Computed values

* clean (0001) surface of ruthenium, C atom (in C6H5S; bonded to H and 2 C) of reacted PhSH (split into C6H5S (on Ru) and H (on Ru)), at a coverage of 0.99/nm²: RPBE ΔSCF on r²SCAN+rVV10 geometries (remark: its lab check passed, but had no case like this; other products may be lower) core-level C 1s binding energy (from the Fermi level, calibrated to one measured line) 284.49 eV
* amorphous phase of In-Ga-Zn-O with 4:2:3 cation stoichiometry, O atom (of a hydroxyl; neighbours In at 2.14 Å (which has 6 O), In at 2.18 Å (6 O), In at 2.22 Å (6 O); H at 1.020 Å; 1.02 Å from the defect) at interstitial H (charge -1; as a hydroxyl; nearest metals Zn at 2.4 Å, Zn at 2.6 Å, Ga at 2.7 Å, In at 2.8 Å and In at 2.8 Å): r2SCAN (remark: not checked against measurements; a learned potential made the glass; metals trap two of the electrons, and in HSE06 such forms are almost never as stable as charge +1; without the cell's charged background, about 0.2 eV higher per unit of positive charge; with the core hole its sign may differ) initial-state O 1s binding-energy shift (relative to its element's mean in the defect-free film) 0.40 eV, initial-state O 1s binding-energy shift (relative to the same atom without the defect) 0.70 eV
* monoclinic Ga1 In1 O4 Zn1 (P2/m), (V$_\text{O}$–Sn$_\text{Ga}$) defect complex, cation-ordered structure, O site coordinated by 1 Ga + 3 In, average distance 2.15 Å, total magnetic moment 0 μB for q = +3 and 1 μB for q = +2, metastable configuration for q = +2: r2SCAN (remark: one charge is never the lowest (negative U); the pair isn't bound at some charges; one vibration describes it poorly; from an extrapolated curve; such values missed their lab check) Huang Rhys factor (charge +2, from the geometry of charge +3) 47
* otherwise H-covered Si(110), band of the bend of GeH bonded to Ge and two Si (2 modes per cell) at the reacting site before the step Cl* + H* → HCl(g) (at two bonded surface atoms (Ge-Cl and Ge-H)), 1.3 nm² cell: r²SCAN+rVV10 harmonic wavenumber of the band's lowest mode 564 cm-1, harmonic wavenumber of the band's highest mode 586 cm-1
* dissociation of adsorbed Ir(CH$_{2}$CHCH$_{2}$)$_{2}$ into adsorbed Ir(CH$_{2}$CHCH$_{2}$)(CH$_{2}$CHCH) and H on Ir(111): RPBE//rev-vdW-DF2 (remark: the barrier may be far too high, as the path may not begin at the reactant's lowest pose) activation barrier from the adsorbed reactant 0.66 eV
* nitrogen incorporated in place of oxygen in an amorphous oxide of In, Ga and Zn in the atomic ratio 1:3:2, O site originally coordinated by two Ga at 1.86 and 1.89 Å and one In at 2.19 Å: HISS (remark: a learned potential made the glass; not checked against measurements, and a related check on crystals missed; one site in one model) reaction energy of filling the O vacancy (negative if favourable) (from ½N2, charge 0 when empty and -1 when filled, Fermi level at the conduction band minimum) -1.21 eV, reaction energy of filling the O vacancy (negative if favourable) (from ½N2, charge +2 when empty and -1 when filled, Fermi level at the conduction band minimum) -2.97 eV
* the gas-phase reaction TaF4(OEt) → TaHF4 + MeCHO: CCSD(T)//PBE0-D3(BJ) (remark: not checked against measurements) reaction enthalpy at 298 K 235.2 kJ/mol
* the reaction PH* → H* + P* on Ni-terminated δ-Ni2Si(100) (axes b < a < c): harmonic transition-state theory on r²SCAN+rVV10//rev-vdW-DF2 (remark: the same calculation in rev-vdW-DF2 missed its lab check on barriers; the surface itself rearranges) log10 of the backward rate constant in s⁻¹ (300 °C, per site at unit coverages) 9.5
* thermal ALD of NiAl on Al/Ni-terminated NiAl(110) from Ni(EtCp)2, then Al(C2H5)3, doses: 10 Pa for 2 s then 100 Pa for 10 s, with 5 s purges: a mean-field microkinetic model on optB88-vdW//rev-vdW-DF2 (worse than guessing on published processes) (remark: this model missed its lab check; growth from the precursor alone may be false; the model has no sink for the precursor's carbon, so any that stays limits growth; no growth of NiAl, with solid C favoured; that may be false, as this functional puts deposition too far uphill) net Al growth per cycle (100 °C) 0.00 atoms/nm², net Ni growth per cycle (100 °C) 0.00 atoms/nm²
* 4H-SiC, S$_\text{C}$ defect, at the h site of C, total magnetic moment 0 μ_B for q = +2 and 1 μ_B for q = +1: HISS (remark: from an extrapolated curve; such values missed their lab check) relaxation energy (charge +1, from the geometry of charge +2) 0.54 eV, Huang Rhys factor (charge +1, from the geometry of charge +2) 10
* methylated amorphous SiO2 (a model of SiOCH), with 2.8 Si-CH3 and 1.4 OH per nm², reaction O-H* + Ru(dmpd)2 → O-Ru(dmpd)* + Hdmpd (Ru(dmpd)2 = bis(2,4-dimethylpentadienyl)ruthenium) at a full inhibitor layer of (dimethylamino)trimethylsilane (bound by SiMe3(NMe2) + H* → SiC3H9* + C2H7N; 0.7 per nm²), 1.45 nm² cell, gas at 10 Pa: transition-state theory on rev-vdW-DF2//r²SCAN+rVV10 (remark: not checked against measurements; one patch of a glass that a learned potential made; the slab may have a lower form; with estimated vibrations) log10 of the net rate per site in s⁻¹, ignoring competing reactions (150 °C) -13.7, log10 of the net rate per site in s⁻¹, ignoring competing reactions (250 °C) -11.3, log10 of the net rate per site in s⁻¹, ignoring competing reactions (350 °C) -9.6
* dissociative electron attachment to gas-phase CF$_{3}$CF$_{2}$CH$_{3}$ forming CH$_{3}$⁻ and C$_{2}$F$_{5}$, parent molecule: 1,1,1,2,2-pentafluoropropane: B2GP-PLYP-D3(BJ)//ωB97X-D3(BJ) (remark: not checked against measurements) thermochemical threshold energy at 0 K 4.19 eV
* rutile GeO$_{2}$, Hf$_\text{Ge}$ defect: HSE06 distance from the Hf atom to its nearest neighbour, O (charge 0) 2.03 Å, displacement of the Hf atom from the lattice site (charge 0) 0.00 Å
* h-BN-like GaN with 8.33% B substitution on the cation sublattice, layers constrained to be planar, ε$_{xx}$ = ε$_{yy}$ = -2% referred to the wurtzite phase's (0001) plane, one SQS realization, Ga$_{44}$B$_{4}$N$_{48}$: r2SCAN (remark: not checked against measurements) energy relative to the wurtzite film 525.3 meV per formula unit
* hexagonal Al1 C1 Ta2 (P6$_{3}$/mmc), Cu$_\text{Ta}$ defect: r2SCAN (remark: not checked against measurements) solution energy (against bulk Cu and bulk Ta) 2.69 eV
* Si-C bond breaking in the Si(CH$_{2}$SiH$_{3}$)(OH)$_{2}$-CH$_{2}$SiH$_{3}$ model cluster for SiC or SiCO (etchant: HF, solvent: water), 3 more waters included explicitly, 1 mol dm⁻³ etchant, proceeds dissociatively: ωB97M-V/SMD//B3LYP-D4 (remark: this method missed its lab check; no saddle was found, so a constrained structure stands in for it) electronic energy of the third transition state relative to the separated reactants (Si-F forms and 3 H transfers) 80.6 kJ/mol
* bare molybdenum(110), reaction MoO2Cl2 → MoO2Cl* + Cl* at a full inhibitor layer of butyl(dimethylamino)dimethylsilane (bound by SiMe2(nBu)(NMe2) → SiC8H20N* + ½ H2; 2.0 per nm²), at a gas pressure of 10 Pa, in a 1.54 nm² simulation cell: transition-state theory on rev-vdW-DF2//r²SCAN+rVV10 (remark: not checked against measurements; an upper limit; the inhibitors move aside, over an unknown barrier; with estimated vibrations) log10 of the reaction probability per collision (400 °C) 0.0
* otherwise H-covered Si(001)-2×1, reaction SiHCl3(g) → SiHCl2* + Cl* (dissociative adsorption; SiHCl2 goes to the As atom and Cl to the Si atom) at the two atoms of one dimer (bare Si and bare As), 2.36 nm² cell: HSE06-D3(BJ)//r²SCAN+rVV10 with a ωB97M-V cluster correction (remark: not checked against measurements) adsorption energy before reaction (negative if bound) -0.46 eV
* β-Si$_{3}$N$_{4}$, (H$_\text{i}$–B$_\text{Si}$) defect complex, charge 0, C1 symmetry, local vibrational mode: the 4th highest of 4, in a phonon gap: r2SCAN (remark: may lie within the host's longitudinal optical band) share of the mode's kinetic energy (on an N 1.01 Å from the defect's H) 0.29, share of the mode's kinetic energy (on a nearby Si, the higher in share of 2 such) 0.18, share of the mode's kinetic energy (on a nearby Si, the lower in share of 2 such) 0.13, share of the mode's kinetic energy (on the defect's H) 0.10
* Zr at the Σ17 (410)[001] symmetric tilt grain boundary in fcc Cu, one solute atom per 0.79 nm²: PBEsol (remark: only its sign in r2SCAN was checked against measurements) Rice-Wang change in the work of separation per solute atom (negative if embrittling) (solute at its most stable site on either fracture surface) 1.30 eV
* S replacing one Se atom in an isolated Janus MoSSe monolayer of 2H type: rev-vdW-DF2 most stable charge with Fermi level in mid gap 0.00 e
* solid Ga2(NMe2)4(Me)2, molecular crystal in P21/c with Z = 4 in the primitive cell, ordered approximant of a disordered structure: rev-vdW-DF2 (remark: this method missed its lab check on differences between like compounds; melting and decomposition are ignored; this method overstates metal-organics' vapor pressures, on average over tenfold; this functional's sublimation energies depend on the pseudopotentials) log10 of the vapor pressure in Pa (25 °C) -0.8, log10 of the vapor pressure in Pa (75 °C) 1.8, log10 of the vapor pressure in Pa (125 °C) 3.8, sublimation temperature at a vapor pressure of 1 Torr 355 K
* amorphous InZnO_x (In/Zn = 5/1), In atom (bonded to 5 O; 3.25 Å from the defect) at interstitial H (charge +1; as a hydroxyl; nearest metals In at 2.5 Å, In at 2.7 Å, In at 2.8 Å, In at 2.8 Å and In at 2.9 Å): HSE06 on r²SCAN geometries (remark: such values missed their lab check, which had only other elements; a learned potential made the glass) quadrupole coupling C_Q of ¹¹⁵In -195 MHz
* first transition structure for hydrolytic Si–N bond scission aided by H3PO4 in Si(OH)3-NHSi(OH)3 (a molecular model of silicon nitride) in aqueous medium, 3 further explicit waters, etchant at 1 mol/L, associative path; at this point: Si-O forms: ωB97M-V/SMD//B3LYP-D4 Si-N Wiberg bond order (bond to the leaving group) 0.50, intrinsic atomic orbital charge on the central Si 1.88 e, intrinsic atomic orbital charge on the leaving N -0.97 e, Si-O Wiberg bond order (forming bond) 0.20